Calculated properties

Crystal & Symmetry & System & Method & Remark & Result \\
\hline
cubic TaN & Fm$\bar{3}$m, No. 225 & suspended (111)-oriented film, 1.14 nm in thickness,, 9 atomic layers, Ta-terminated on both sides, T = 300 K, transport along [10$\bar{1}$] & PBEsol on rescaled r2SCAN geometries & not checked against measurements & conductance per unit width in the ballistic limit (Fermi energy shifted by -0.2 eV) 12.9 G₀/nm; conductance per unit width in the ballistic limit (Fermi energy shifted by -0.1 eV) 14.1 G₀/nm; conductance per unit width in the ballistic limit (Fermi energy shifted by +0.1 eV) 14.3 G₀/nm; conductance per unit width in the ballistic limit (Fermi energy shifted by +0.2 eV) 14.8 G₀/nm \\
hexagonal Al$_3$Ir & P6$_3$/mmc, No. 194 & suspended (0001)-oriented film, 1.93 nm in thickness,, conduction along [1$\bar{1}$00] at 300 K, slab of 15 atomic layers cleaved to leave Al 1.32 Å above the underlying Al/Ir plane on each face & RPBE on rescaled r2SCAN geometries & not checked against measurements & ballistic conductance per unit width 8.58 G₀/nm; specific ballistic conductance G$_b$/A 0.339 ×10¹⁵ S/m²; area-normalized ballistic conductance relative to bulk 1.33; fraction of bulk conductivity at the same constant scattering time 1.39; G↑/(G↑ + G↓) in the ballistic limit (↑ = majority spin) 62 % \\
TiSi2 & Fddd & free-standing 0.87 nm thick (111) film, with a the shortest axis and c the longest, 14 atomic layers, both faces Si-terminated and cut 0.28 Å above the next Si layer, with 4.4 Cl atoms/nm² adsorbed in an ordered layer on the top face, 300 K, current along [1-10] & r2SCAN & not checked against measurements & ballistic conductance per unit width 4.30 G₀/nm; specific ballistic conductance G$_b$/A 0.384 ×10¹⁵ S/m²; area-normalized ballistic conductance relative to bulk 0.617; fraction of bulk conductivity at the same constant scattering time 0.326 \\
cubic Nb$_3$Al & Pm$\bar{3}$n, No. 223 & suspended (111)-oriented film, 1.09 nm in thickness,, 15 atomic layers, Al-terminated on both sides, T = 300 K, transport along [10$\bar{1}$] & PBEsol on rescaled r2SCAN geometries & not checked against measurements & ballistic conductance per unit width 3.25 G₀/nm; specific ballistic conductance G$_b$/A 0.233 ×10¹⁵ S/m²; area-normalized ballistic conductance relative to bulk 0.235; fraction of bulk conductivity at the same constant scattering time 0.110 \\
cubic OsAl & Pm$\bar{3}$m, No. 221 & suspended (110)-oriented film, 1.48 nm in thickness,, at 300 K, for charge transport in the [1$\bar{1}$0] direction in a slab of 7 atomic planes & r2SCAN & not checked against measurements & conductance per unit width in the ballistic limit (Fermi energy shifted by -0.2 eV) 19.2 G₀/nm; conductance per unit width in the ballistic limit (Fermi energy shifted by -0.1 eV) 18.4 G₀/nm; conductance per unit width in the ballistic limit (Fermi energy shifted by +0.1 eV) 17.7 G₀/nm; conductance per unit width in the ballistic limit (Fermi energy shifted by +0.2 eV) 16.7 G₀/nm \\
TiSi & Pnma & free-standing 1.95 nm thick (100) film, 24 atomic layers, both faces Ti-terminated and cut 0.86 Å above the next Si layer, 300 K, current along [001] & RPBE on rescaled r2SCAN geometries & not checked against measurements; very sensitive to the Fermi level & conductance per unit width in the ballistic limit (Fermi energy shifted by -0.2 eV) 8.11 G₀/nm; conductance per unit width in the ballistic limit (Fermi energy shifted by -0.1 eV) 6.18 G₀/nm; conductance per unit width in the ballistic limit (Fermi energy shifted by +0.1 eV) 7.58 G₀/nm; conductance per unit width in the ballistic limit (Fermi energy shifted by +0.2 eV) 7.42 G₀/nm \\